Computed values

r2SCAN predicts that an O atom (bonded to 1 Ga and 3 Zn; 3.25 Å from the defect) at an O vacancy (charge 0; the missing O was bonded to 2 Ga and 2 Zn; nearest metals Ga at 1.5 Å, Zn at 1.6 Å, Zn at 2.3 Å, Ga at 2.7 Å and Ga at 3.5 Å) in amorphous In-Ga-Zn oxide (In:Ga:Zn = 1:3:6) (remark: not checked against measurements; a learned potential made the glass; with the core hole its sign may differ) has an initial-state oxygen 1s core-electron binding energy minus its mean value in the film without defects of 0.06 eV and an O 1s BE shift (initial state only, same atom, defective minus pristine) of -0.04 eV.

r2SCAN predicts that an O atom (bonded to 1 In, 1 Ga and 1 Zn; 3.05 Å from the defect) at an O vacancy holding two H (charge +2; as one H on metal and a hydroxyl; the missing O was bonded to 2 In, 1 Ga and 1 Zn; nearest metals Zn at 1.8 Å, Ga at 1.9 Å, In at 2.8 Å, In at 2.8 Å and In at 3.2 Å) in a-InGaZnO (In:Ga:Zn = 3:2:1) (remark: not checked against measurements; a learned potential made the glass; without the cell's charged background, about 0.2 eV higher per unit of positive charge; with the core hole its sign may differ) has an initial-state oxygen 1s core-electron binding energy minus its mean value in the film without defects of 0.01 eV and an O 1s BE shift (initial state only, same atom, defective minus pristine) of 0.19 eV.

r2SCAN gives an O atom (bonded to 2 Ga and 1 Zn; 3.83 Å from the defect) at an O vacancy holding two H (charge 0; as two H on metals; the missing O was bonded to 2 In and 2 Zn; nearest metals In at 2.0 Å, Zn at 2.0 Å, Zn at 2.2 Å, In at 2.7 Å and Ga at 3.3 Å) in amorphous phase of InGaZnO4 (3 K/ps quench) (remark: not checked against measurements; a learned potential made the glass; with the core hole its sign may differ) an initial-state oxygen 1s core-electron binding energy minus its mean value in the film without defects of 0.23 eV and an O 1s BE shift (initial state only, same atom, defective minus pristine) of 0.13 eV.

r2SCAN gives an O atom (bonded to 1 In, 1 Ga and 2 Zn; 2.50 Å from the defect) at an O vacancy with one H 2.6 Å away (charge -1; as H on metal; the missing O was bonded to 3 In and 1 Zn; the metals nearest to the vacant site are In at 1.8 Å, Zn at 2.3 Å, In at 2.3 Å, In at 2.6 Å and Zn at 2.8 Å) in amorphous In-Ga-Zn oxide (In:Ga:Zn = 2:1:3) (remark: not checked against measurements; a learned potential made the glass; it may ionize in a larger cell; metals trap two of the electrons, and in HSE06 such forms are almost never as stable as charge +1; without the cell's charged background, about 0.2 eV higher per unit of positive charge; with the core hole its sign may differ) an initial-state oxygen 1s core-electron binding energy minus its mean value in the film without defects of 0.70 eV and an O 1s BE shift (initial state only, same atom, defective minus pristine) of -0.03 eV.

r2SCAN gives an O atom (bonded to 1 In and 2 Ga; 2.85 Å from the defect) at interstitial H (charge -1; as H on metal; nearest metals Ga at 1.6 Å, Ga at 2.1 Å, In at 3.1 Å, Ga at 3.3 Å and Ga at 3.4 Å) in a-InGaZnO (In:Ga:Zn = 1:4:1) (remark: not checked against measurements; a learned potential made the glass; usually not the lowest form at this charge; includes a lasting rearrangement of the glass; without the cell's charged background, about 0.2 eV higher per unit of positive charge; with the core hole its sign may differ) an initial-state oxygen 1s core-electron binding energy minus its mean value in the film without defects of 0.39 eV and an O 1s BE shift (initial state only, same atom, defective minus pristine) of 0.09 eV.

r2SCAN predicts that an O atom (of a hydroxyl; neighbours Zn at 2.03 Å (which has 4 O), In at 2.22 Å (6 O), In at 2.41 Å (5 O); H at 0.980 Å; 0.98 Å from the defect) at interstitial H (charge +1; as a hydroxyl; nearest metals In at 2.4 Å, Zn at 2.4 Å, In at 2.7 Å, Zn at 2.7 Å and In at 2.7 Å) in amorphous indium zinc oxide with an atomic In:Zn ratio of 1:1 (remark: not checked against measurements; a learned potential made the glass; without the cell's charged background, about 0.2 eV higher per unit of positive charge; with the core hole its sign may differ) has an initial-state oxygen 1s core-electron binding energy minus its mean value in the film without defects of 0.91 eV and an O 1s BE shift (initial state only, same atom, defective minus pristine) of 1.55 eV.

r2SCAN predicts that an O atom (bonded to 3 Ga; 2.50 Å from the defect) at interstitial H (charge -1; as a hydroxyl; nearest metals Ga at 2.3 Å, Ga at 2.5 Å, Ga at 2.7 Å, Ga at 2.8 Å and Ga at 3.0 Å) in amorphous Ga2O3 (a-Ga2O3) (remark: not checked against measurements; a learned potential made the glass; metals trap two of the electrons; includes a lasting rearrangement of the glass; without the cell's charged background, about 0.2 eV higher per unit of positive charge; with the core hole its sign may differ) has an initial-state oxygen 1s core-electron binding energy minus its mean value in the film without defects of -0.46 eV and an O 1s BE shift (initial state only, same atom, defective minus pristine) of 0.27 eV.

r2SCAN gives an O atom (of a hydroxyl; neighbours Ga at 1.88 Å (which has 5 O), Zn at 2.12 Å (4 O); H at 0.970 Å; 0.97 Å from the defect) at interstitial H (charge +1; as a hydroxyl; nearest metals Ga at 2.4 Å, Zn at 2.7 Å, Ga at 2.8 Å, Zn at 2.8 Å and Ga at 3.4 Å) in amorphous gallium zinc oxide with an atomic Ga:Zn ratio of 1:1 (remark: not checked against measurements; a learned potential made the glass; without the cell's charged background, about 0.2 eV higher per unit of positive charge; with the core hole its sign may differ) an initial-state oxygen 1s core-electron binding energy minus its mean value in the film without defects of 1.02 eV and an O 1s BE shift (initial state only, same atom, defective minus pristine) of 1.54 eV.

r2SCAN gives an O atom (bonded to 2 Ga and 2 Zn; 3.91 Å from the defect) at an O vacancy (charge +2; the missing O was bonded to 1 Ga and 2 Zn; nearest metals Zn at 1.8 Å, Ga at 1.9 Å, Zn at 2.2 Å, Ga at 3.1 Å and Zn at 3.4 Å) in amorphous gallium zinc oxide with an atomic Ga:Zn ratio of 1:2 (remark: not checked against measurements; a learned potential made the glass; includes a lasting rearrangement of the glass; without the cell's charged background, about 0.2 eV higher per unit of positive charge; with the core hole its sign may differ) an initial-state oxygen 1s core-electron binding energy minus its mean value in the film without defects of -0.31 eV and an O 1s BE shift (initial state only, same atom, defective minus pristine) of 0.03 eV.

r2SCAN predicts that an O atom (bonded to 1 In, 1 Ga and 1 Zn; to 1 In and 2 Ga without the defect; 1.98 Å from the defect) at an O vacancy (charge +2; the missing O was bonded to 1 In, 2 Ga and 1 Zn; nearest metals Zn at 2.2 Å, Ga at 2.3 Å, Ga at 2.3 Å, In at 2.5 Å and Ga at 3.3 Å) in a-InGaZnO (In:Ga:Zn = 2:3:1) (remark: not checked against measurements; a learned potential made the glass; includes a lasting rearrangement of the glass; without the cell's charged background, about 0.2 eV higher per unit of positive charge; with the core hole its sign may differ) has an initial-state oxygen 1s core-electron binding energy minus its mean value in the film without defects of -0.16 eV and an O 1s BE shift (initial state only, same atom, defective minus pristine) of 0.38 eV.

r2SCAN gives an O atom (bonded to 2 Ga and 1 Zn; 3.74 Å from the defect) at an O vacancy holding one H (charge -1; as H on metal; the missing O was bonded to 3 Ga; nearest metals Ga at 1.9 Å, Ga at 2.0 Å, Ga at 2.5 Å, Ga at 2.9 Å and Zn at 3.0 Å) in amorphous gallium zinc oxide with an atomic Ga:Zn ratio of 5:1 (remark: not checked against measurements; a learned potential made the glass; metals trap two of the electrons; includes a lasting rearrangement of the glass; without the cell's charged background, about 0.2 eV higher per unit of positive charge; with the core hole its sign may differ) an initial-state oxygen 1s core-electron binding energy minus its mean value in the film without defects of -0.38 eV and an O 1s BE shift (initial state only, same atom, defective minus pristine) of -0.18 eV.

r2SCAN predicts that an O atom (bonded to 3 Ga; 3.46 Å from the defect) at interstitial H (charge +1; as a hydroxyl; nearest metals Ga at 2.3 Å, In at 2.7 Å, Ga at 3.1 Å, In at 3.3 Å and Ga at 3.3 Å) in amorphous indium gallium oxide with an atomic In:Ga ratio of 1:2 (remark: not checked against measurements; a learned potential made the glass; without the cell's charged background, about 0.2 eV higher per unit of positive charge; with the core hole its sign may differ) has an initial-state oxygen 1s core-electron binding energy minus its mean value in the film without defects of -0.06 eV and an O 1s BE shift (initial state only, same atom, defective minus pristine) of 0.08 eV.

r2SCAN gives an O atom (bonded to 1 Ga and 2 Zn; to 1 Ga and 3 Zn without the defect; 3.69 Å from the defect) at interstitial H (charge +1; as a hydroxyl; nearest metals Ga at 2.4 Å, In at 2.6 Å, Ga at 2.7 Å, Zn at 2.9 Å and Ga at 3.2 Å) in a-InGaZnO (In:Ga:Zn = 1:3:2) (remark: not checked against measurements; a learned potential made the glass; without the cell's charged background, about 0.2 eV higher per unit of positive charge; with the core hole its sign may differ) an initial-state oxygen 1s core-electron binding energy minus its mean value in the film without defects of -0.17 eV and an O 1s BE shift (initial state only, same atom, defective minus pristine) of 0.19 eV.

r2SCAN gives an O atom (bonded to 1 In and 3 Zn; 2.88 Å from the defect) at an O vacancy holding one H (charge -1; as H on metal; the missing O was bonded to 2 In and 2 Zn; nearest metals Zn at 1.8 Å, In at 2.3 Å, In at 2.4 Å, Zn at 2.7 Å and Zn at 3.6 Å) in amorphous In-Zn oxide (In:Zn = 1:5) (remark: not checked against measurements; a learned potential made the glass; it may ionize in a larger cell; metals trap two of the electrons, and in HSE06 such forms are almost never as stable as charge +1; without the cell's charged background, about 0.2 eV higher per unit of positive charge; with the core hole its sign may differ) an initial-state oxygen 1s core-electron binding energy minus its mean value in the film without defects of 0.00 eV and an O 1s BE shift (initial state only, same atom, defective minus pristine) of 0.22 eV.

r2SCAN predicts that an O atom (of a hydroxyl; neighbours Zn at 2.05 Å (which has 4 O), Zn at 2.10 Å (5 O), In at 2.30 Å (6 O); H at 0.969 Å; 0.97 Å from the defect) at interstitial H (charge +1; as a hydroxyl; nearest metals Zn at 2.4 Å, Zn at 2.5 Å, Zn at 2.6 Å, Zn at 2.7 Å and In at 2.7 Å) in amorphous In-Zn oxide (In:Zn = 1:2) (remark: not checked against measurements; a learned potential made the glass; without the cell's charged background, about 0.2 eV higher per unit of positive charge; with the core hole its sign may differ) has an initial-state oxygen 1s core-electron binding energy minus its mean value in the film without defects of 1.20 eV and an O 1s BE shift (initial state only, same atom, defective minus pristine) of 1.69 eV.

r2SCAN gives an O atom (bonded to 2 Ga and 1 Zn; 2.78 Å from the defect) at an O vacancy (charge 0; the missing O was bonded to 2 Ga and 1 Zn; nearest metals Ga at 1.5 Å, Ga at 1.7 Å, Zn at 2.6 Å, Zn at 3.2 Å and Ga at 3.6 Å) in amorphous Ga-Zn oxide (Ga:Zn = 2:1) (remark: not checked against measurements; a learned potential made the glass; with the core hole its sign may differ) an initial-state oxygen 1s core-electron binding energy minus its mean value in the film without defects of -0.01 eV and an O 1s BE shift (initial state only, same atom, defective minus pristine) of -0.04 eV.

r2SCAN predicts that an O atom (bonded to 1 In and 2 Ga; 3.83 Å from the defect) at interstitial H (charge +1; as a hydroxyl; nearest metals Ga at 2.3 Å, Ga at 2.5 Å, Ga at 2.6 Å, Ga at 3.0 Å and Ga at 3.2 Å) in amorphous indium gallium oxide with an atomic In:Ga ratio of 1:5 (remark: not checked against measurements; a learned potential made the glass; without the cell's charged background, about 0.2 eV higher per unit of positive charge; with the core hole its sign may differ) has an initial-state oxygen 1s core-electron binding energy minus its mean value in the film without defects of 0.04 eV and an O 1s BE shift (initial state only, same atom, defective minus pristine) of 0.24 eV.

r2SCAN predicts that an O atom (bonded to 3 In and 1 Zn; 3.24 Å from the defect) at interstitial H (charge -1; as H on metal; nearest metals In at 1.9 Å, In at 2.2 Å, Ga at 2.9 Å, Zn at 2.9 Å and In at 3.1 Å) in a-InGaZnO (In:Ga:Zn = 10:1:1) (remark: not checked against measurements; a learned potential made the glass; usually not the lowest form at this charge; without the cell's charged background, about 0.2 eV higher per unit of positive charge; with the core hole its sign may differ) has an initial-state oxygen 1s core-electron binding energy minus its mean value in the film without defects of 0.16 eV and an O 1s BE shift (initial state only, same atom, defective minus pristine) of 0.12 eV.

r2SCAN gives an O atom (bonded to 2 In, 1 Ga and 1 Zn; 2.87 Å from the defect) at interstitial H (charge -1; as H on metal; nearest metals Ga at 1.6 Å, Zn at 2.1 Å, In at 2.8 Å, Zn at 3.0 Å and Zn at 3.2 Å) in amorphous In-Ga-Zn oxide (In:Ga:Zn = 1:2:1) (remark: not checked against measurements; a learned potential made the glass; usually not the lowest form at this charge; without the cell's charged background, about 0.2 eV higher per unit of positive charge; with the core hole its sign may differ) an initial-state oxygen 1s core-electron binding energy minus its mean value in the film without defects of -0.30 eV and an O 1s BE shift (initial state only, same atom, defective minus pristine) of -0.06 eV.

r2SCAN predicts that an O atom (bonded to 1 In, 1 Ga and 1 Zn; 2.51 Å from the defect) at an O vacancy holding one H (charge +1; as H on metal; the missing O was bonded to 1 In and 2 Ga; nearest metals Ga at 1.7 Å, Ga at 2.2 Å, In at 2.3 Å, In at 3.0 Å and Zn at 3.4 Å) in amorphous In-Ga-Zn oxide (In:Ga:Zn = 2:1:1) (remark: not checked against measurements; a learned potential made the glass; without the cell's charged background, about 0.2 eV higher per unit of positive charge; with the core hole its sign may differ) has an initial-state oxygen 1s core-electron binding energy minus its mean value in the film without defects of -0.08 eV and an O 1s BE shift (initial state only, same atom, defective minus pristine) of 0.36 eV.

r2SCAN gives an O atom (bonded to 4 In; 3.04 Å from the defect) at an O vacancy (charge 0; the missing O was bonded to 3 In; nearest metals In at 1.6 Å, In at 1.9 Å, In at 2.1 Å, In at 3.6 Å and In at 3.6 Å) in amorphous indium zinc oxide with an atomic In:Zn ratio of 5:1 (remark: not checked against measurements; a learned potential made the glass; with the core hole its sign may differ) an initial-state oxygen 1s core-electron binding energy minus its mean value in the film without defects of 0.19 eV and an O 1s BE shift (initial state only, same atom, defective minus pristine) of 0.05 eV.

r2SCAN gives an O atom (neighbours Ga at 1.85 Å (which has 4 O), In at 2.12 Å (5 O), In at 2.14 Å (7 O)) in amorphous indium gallium oxide with an atomic In:Ga ratio of 3:1 (defect-free, quenched sample 5) (remark: not checked against measurements; a learned potential made the glass) an initial-state oxygen 1s core-electron binding energy minus its mean value in the film without defects of -0.10 eV.

r2SCAN gives an O atom (bonded to 2 In and 2 Zn; 3.29 Å from the defect) at an O vacancy holding two H (charge +2; as one H on metal and a hydroxyl; the missing O was bonded to 2 In and 1 Zn; nearest metals In at 1.8 Å, Zn at 2.5 Å, Zn at 2.7 Å, In at 2.8 Å and Zn at 3.2 Å) in a-InGaZnO (In:Ga:Zn = 2:1:2) (remark: not checked against measurements; a learned potential made the glass; the structure isn't a minimum in HSE06; includes a lasting rearrangement of the glass; without the cell's charged background, about 0.2 eV higher per unit of positive charge; with the core hole its sign may differ) an initial-state oxygen 1s core-electron binding energy minus its mean value in the film without defects of 0.12 eV and an O 1s BE shift (initial state only, same atom, defective minus pristine) of 0.08 eV.

r2SCAN gives an O atom (bonded to 2 In and 1 Ga; 3.54 Å from the defect) at an O vacancy holding two H (charge +2; as one H on metal and a hydroxyl; the missing O was bonded to 3 In and 1 Ga; nearest metals In at 2.0 Å, In at 2.2 Å, Ga at 2.4 Å, In at 2.8 Å and In at 3.8 Å) in amorphous indium gallium oxide with an atomic In:Ga ratio of 1:1 (remark: not checked against measurements; a learned potential made the glass; without the cell's charged background, about 0.2 eV higher per unit of positive charge; with the core hole its sign may differ) an initial-state oxygen 1s core-electron binding energy minus its mean value in the film without defects of 0.10 eV and an O 1s BE shift (initial state only, same atom, defective minus pristine) of 0.13 eV.